Calculated properties

a single Al adatom at an A step (with a square microfacet), with In in every second site of its edge, of Al(111) / transition-state theory on r²SCAN+rVV10 (remark: this method missed its lab check on barriers; the adatom is metastable, as it's lower once it enters or rearranges the surface; the added element's arrangement is assumed; the prefactor is assumed, and may be tenfold off; only a scale, as the barrier is under 3 kT) / exchange rate per path for step descent at 25 °C 3e+11 s⁻¹ / exchange rate per path for step descent at 100 °C 4.9e+11 s⁻¹ / exchange rate per path for step descent at 250 °C 8.5e+11 s⁻¹ / exchange rate per path for step descent at 400 °C 1.2e+12 s⁻¹
isolated In adatom on Au(111) at an A step (square microfacet) / transition-state theory on r²SCAN+rVV10 (remark: this method missed its lab check on barriers; the prefactor is assumed, and may be tenfold off) / exchange rate per path for step descent at 25 °C 2e+10 s⁻¹ / exchange rate per path for step descent at 100 °C 4.3e+10 s⁻¹